Computed values

Within PBE, the (11-20) facet of tantalum lead selenide TaPbSe$_2$ (space group P-6m2) (film 5.2 angstroms in thickness) is found to have a surface energy of 0.78 J m⁻². The (100) facet of Rh2O3(II)-type In$_2$O$_3$ (film 8.0 angstroms in thickness) was studied in vdW-DF-C09 (remark: doubtful: it includes the strain energy of another functional's geometry), where its surface energy equals 1.44 J m⁻². Within SevenNet-0 (machine-learned potential), the (001) facet of ordered Hf$_{0.2}$Ti$_{0.8}$N (space group Immm) (film 15.3 angstroms in thickness) is found to have a surface energy of 2.46 J m⁻². Within LDA, the (010) facet of Al$_5$P$_2$As$_2$Sb (space group Imm2) (film 8.1 angstroms in thickness) is found to have a surface energy of 0.90 J m⁻². The (001) surface of Ti2NbN3 (space group Immm) (4.5 Å film) was studied in r2SCAN (remark: doubtful: it includes the strain energy of another functional's geometry), where its surface energy equals 2.91 J m⁻². Within PBEsol, the (100) facet of Ti$_4$CS (space group I-4m2) (film 6.7 angstroms in thickness) (remark: doubtful: it includes the strain energy of another functional's geometry) is found to have a surface energy of 1.32 J m⁻². The (100) facet of ordered Hf$_{0.5}$Ti$_{0.5}$ (space group C2) (film 6.6 angstroms in thickness) was studied in PBEsol, where its surface energy equals 2.25 J m⁻². Within PBE, the (110) facet of ordered Ge$_{0.5}$Si$_{0.5}$O$_2$ (space group I4$_1$md) (film 6.5 angstroms in thickness) (remark: doubtful: it includes the strain energy of another functional's geometry) is found to have a surface energy of 0.79 J m⁻².